DFT results

Calculations on Rb$_2$NaReO$_5$ (#107) with DFT (r2SCAN) yield a computed band gap of 2.50 eV. With r2SCAN+rVV10, we obtain for TlLaTe$_4$ (#125) an energy above competing phases of 23 meV/atom. Calculations on WSeS (#160) with DFT (PBE) yield an energy of formation of -0.69 eV per atom. With r2SCAN+U+rVV10, we obtain for KNiCl3 (I4/mcm) a net moment of 0.00 μB per atom. With r2SCAN+U, we obtain for Ca2OsVO6 (P2_1/c, monoclinic) a net moment of 0.10 μB per atom. Calculations on ScIr3B2 (P-62m) with DFT (r2SCAN) yield a largest atomic moment of 0.19 μB, a magnetisation of 0.00 T, a size of the spin polarisation at Fermi level of 0.0 % and a lead of parallel spins over the best other order of 0.0 meV per magnetic atom. With r2SCAN+U, we obtain for MnCO3 (R32) a largest atomic moment of 4.31 μB, a magnetisation of 0.00 T and a lead of parallel spins over the best other order of -11.1 meV per magnetic atom. When MnCO3 (calcite, R-3c) is measured, the ordered moment is 5 μB (for Mn). With DFT (r2SCAN), we obtain for Sc$_4$ZrTl$_3$ (#140) an energy of formation of -0.34 eV per atom. With DFT (r2SCAN), we obtain for YSc$_2$Si$_2$ (#26) (remark: the magnetic order is undecided) a largest atomic moment of 0.14 μB, a magnetisation of 0.06 T, a size of the spin polarisation at Fermi level of 8 % and a lead of parallel spins over the best other order of 4 meV per magnetic atom. With r2SCAN+U, we obtain for MnFeO3 (Cc) an energy above competing phases of 30 meV/atom. With hybrid DFT (HSE06), we obtain for HgAu$_2$S$_2$ (#15) a computed least direct gap of 2.82 eV. Calculations on RbLu$_2$TaO$_6$ (#4) with r2SCAN+rVV10 yield an energy of formation of -3.37 eV per atom.